Calculations on Si on Hf's site next to Sn on Hf's site in monoclinic HfO2 (space group P21/c) (charge +1, spin 1/2, about C1 symmetry, nucleus: Hf with 7 O at 2.02 to 2.28 Å, 2.15 Å from the atom with the most spin) with PBEsol on HSE06 geometries yield a ∫(ρ↑ − ρ↓) dV over the atom's Voronoi cell of -0.002 electrons.